First-principles data

r2SCAN gives Be$_2$MgBaF$_8$ (C2/m) a splitting of the top two valence bands of 0.15 eV.

r2SCAN gives Zn$_4$SrSi$_2$ (Cmmm) a real permittivity ε′ at 633 nm of 8.7 and an absorptive part ε$_2$ of the complex permittivity for 633 nm light of 29.

r2SCAN predicts that V2Ir9Pt (P4/mmm) has a number of electrons in occupied 3d states per V atom of 3.8, an E$_F$-referenced center of mass of the occupied V 3d partial DOS of -2.58 eV, a number of electrons in occupied 5d states per Ir atom of 7.9, an E$_F$-referenced center of mass of the occupied Ir 5d partial DOS of -3.67 eV, a number of electrons in occupied 5d states per Pt atom of 8.8 and an E$_F$-referenced center of mass of the occupied Pt 5d partial DOS of -4.12 eV.

r2SCAN predicts that Ag5Au3S4 (P1) has a mean atoms-in-molecules (AIM) basin volume for Ag of 18.9 Å^3, a mean atoms-in-molecules (AIM) basin volume for Au of 24.4 Å^3 and a mean atoms-in-molecules (AIM) basin volume for S of 21.0 Å^3.

r2SCAN predicts that MoAg$_2$I$_4$O$_{14}$ (C2/c) has a number of electrons in occupied 4d states per Ag atom of 9.9, an Ag 4d-band center vs. VBM (occupied states) of -1.21 eV, a number of electrons in occupied 4d states per Mo atom of 3.4, a Mo 4d-band center vs. VBM (occupied states) of -5.16 eV, a number of electrons in occupied 5p states per I atom of 2.2 and an I 5p-band center vs. VBM (occupied states) of -6.09 eV.

r2SCAN predicts that Zn$_5$Au$_3$Ca$_2$ (P-4m2) has a CIELAB lightness L* of 89, a color coordinate a* of -3, a CIELAB b* of 10 and a C*$_{ab}$ of 10.

r2SCAN gives recoil-free γ-ray resonance absorption by tin-119 in SnNpNaBr$_6$ (P-31c) a Sn isomer shift relative to CaSnO$_3$ or SnO$_2$ of 4.24 mm/s, a quadrupole splitting (QS) at the Sn site of -0.04 mm/s, a principal EFG component V$_{zz}$ at the Sn site of 0.54 ×10²¹ V/m² and a η of the EFG at Sn of 0.00.

r2SCAN+U gives CoP$_4$O$_{11}$ (P2$_1$/c) a mean atoms-in-molecules (AIM) basin volume for Co of 9.3 Å^3, a mean atoms-in-molecules (AIM) basin volume for P of 3.0 Å^3 and a mean atoms-in-molecules (AIM) basin volume for O of 16.4 Å^3.

r2SCAN+U gives CaPuB$_2$O$_6$ (R-3) a magnetization M of 0.4 μB/atom.

r2SCAN gives Rh$_2$La$_2$Ca (P4/mbm) a mean atoms-in-molecules (AIM) basin volume for Ca of 18.4 Å^3, a mean atoms-in-molecules (AIM) basin volume for La of 23.9 Å^3 and a mean atoms-in-molecules (AIM) basin volume for Rh of 30.2 Å^3.

r2SCAN gives Ti$_6$C$_2$O (P4$_2$/mnm) an unscreened Drude plasma energy of 3.09 eV, a smallest principal Drude plasma energy ħω_p of 2.78 eV, an absorptance averaged over the solar spectrum in the opaque limit of 49 %, a visible transmittance T$_{vis}$ at a film thickness of 10 nm of 27 % and an average interband contribution to Im(ε) in the 800–2500 nm range of 24.

r2SCAN gives CsIrTaO6 (Imma) an effective electron mass in the a direction of 0.62 m_e, an electron effective mass along c of 3.4 m_e and an electron effective mass along the b axis of 6.9 m_e.

r2SCAN predicts that Co$_5$Zr$_4$Sc (P4/mmm) has a theoretical electronic band gap of 0.0 eV.

r2SCAN predicts that Sn$_3$Au$_4$MgBa$_2$ (P-4m2) has an imaginary part of the interband dielectric function at 3 eV of 10 and an imaginary part of the interband dielectric function at 5 eV of 6.2.

r2SCAN+rVV10 predicts that Bi$_2$CuY$_6$ (P-62m) has a site-projected magnetic moment of Cu of 0.07 Bohr magnetons and a site-projected magnetic moment of Bi of -0.03 Bohr magnetons.

r2SCAN predicts that FeLu$_6$Sb$_2$ (P-62m) has a shortest Lu–Fe bond length of 2.79 Å and a shortest Lu–Sb bond length of 3.11 Å.

r2SCAN predicts that Pd$_5$Se (Cmmm) has a mean atoms-in-molecules (AIM) basin volume for Pd of 15.2 Å^3 and a mean atoms-in-molecules (AIM) basin volume for Se of 16.1 Å^3.

r2SCAN predicts that Zn$_2$Rh$_4$FeGe (P4/mmm) has a Drude plasma frequency of 4.21 eV, a r.m.s. Fermi speed of 7.27 ×10⁵ m/s, a figure of merit ρ$_{0λ}$ of 21.8 ×10⁻¹⁶ Ω m², an ω$_p$,min of 4.00 eV, a maximum plasma energy ħω_p of 4.31 eV and a product of resistivity and electron mean free path along the most favourable axis of 20.2 ×10⁻¹⁶ Ω m².

r2SCAN+U predicts that WTlKF$_6$ (P-31c) has a formation enthalpy of -2.7 eV atom⁻¹.

r2SCAN predicts that Zn$_2$Cs$_2$Si$_8$O$_{19}$ (C2) has a mean atoms-in-molecules (AIM) basin volume for Cs of 31.6 Å^3, a mean atoms-in-molecules (AIM) basin volume for Zn of 10.8 Å^3, a mean atoms-in-molecules (AIM) basin volume for Si of 2.7 Å^3 and a mean atoms-in-molecules (AIM) basin volume for O of 17.3 Å^3.

r2SCAN + spin-orbit coupling predicts that Cs2H2As2O7 (C2/c) has a spin splitting ΔE$_{VB}$ of 0.00 meV, a valence-band spin-splitting coefficient α of 0.00 eV Å, a SOC-induced conduction-band spin splitting of 0.00 meV and a linear spin-splitting coefficient of the conduction band of 0.00 eV Å.

r2SCAN predicts that YFePd6 (P4/mmm) has a stiffness matrix element C$_{11}$ of 199 GPa, a stiffness matrix element C$_{12}$ of 132 GPa, a stiffness matrix element C$_{13}$ of 135 GPa, a stiffness matrix element C$_{33}$ of 206 GPa, a stiffness matrix element C$_{44}$ of 80.1 GPa and a stiffness matrix element C$_{66}$ of 74.6 GPa.

r2SCAN+rVV10 gives FeSrB (P4/nmm) a CIELAB lightness L* of 65, a color coordinate a* of 1, a CIELAB b* of 3 and a C*$_{ab}$ of 3.

r2SCAN gives Pr3WO6(BO3) (P63) a number of electrons in occupied 5d states per Pr atom of 1.1, a Pr 5d-band center vs. VBM (occupied states) of -2.49 eV, a number of electrons in occupied 5d states per W atom of 3.0, a W 5d-band center vs. VBM (occupied states) of -3.95 eV, a number of electrons in occupied 2p states per B atom of 1.0 and a B 2p-band center vs. VBM (occupied states) of -4.09 eV.

r2SCAN predicts that InMg$_2$ (Immm) has a formation enthalpy of -0.1 eV atom⁻¹.

r2SCAN gives HfZrBiAs (P-6m2) an absorption cross section per particle volume (C$_{abs}$/V) for a small sphere immersed in water, 400 to 700 nm of 11 μm²/μm³ and an absorption cross section per particle volume (C$_{abs}$/V) for a small sphere immersed in water, 700 to 1350 nm of 6.1 μm²/μm³.

r2SCAN predicts that PbBeF4 (I41/amd) has a formation enthalpy of -3.0 eV atom⁻¹.

HSE06 gives CoSr$_2$H$_5$ (I4mm) a theoretical electronic band gap of 0.9 eV.

r2SCAN+U predicts that ZnCeB$_5$O$_{10}$ (P2$_1$/c) has a stiffness matrix element C$_{11}$ of 227 GPa, a stiffness matrix element C$_{12}$ of 107 GPa, a stiffness matrix element C$_{13}$ of 136 GPa, a stiffness matrix element C$_{22}$ of 262 GPa, a stiffness matrix element C$_{23}$ of 123 GPa and a stiffness matrix element C$_{33}$ of 247 GPa.

r2SCAN gives Zn$_8$NiCo$_2$ (Immm) a mean atoms-in-molecules (AIM) basin volume for Co of 13.2 Å^3, a mean atoms-in-molecules (AIM) basin volume for Ni of 13.2 Å^3 and a mean atoms-in-molecules (AIM) basin volume for Zn of 13.1 Å^3.

r2SCAN predicts that HfYBa$_2$O$_6$ (Fm-3m) (remark: metallic, and in good metals electrons carry most of the heat) has a Pugh's ratio B/G of 1.86, a longitudinal sound velocity v$_L$ of 5.74 km/s, a transverse speed of sound of 3.21 km/s, an average elastic wave velocity v$_m$ of 3.57 km/s, a Debye temperature θ$_D$ of 423 K and a minimum lattice thermal conductivity κ$_{min}$ of 1.1 W m-1 K-1.

r2SCAN gives Cu$_2$TiP$_2$ (P-3m1) a number of electrons in occupied 3d states per Ti atom of 2.9, an E$_F$-referenced center of mass of the occupied Ti 3d partial DOS of -2.91 eV, a number of electrons in occupied 3d states per Cu atom of 9.7, an E$_F$-referenced center of mass of the occupied Cu 3d partial DOS of -3.94 eV, a number of electrons in occupied 3p states per P atom of 4.2 and an E$_F$-referenced center of mass of the occupied P 3p partial DOS of -4.48 eV.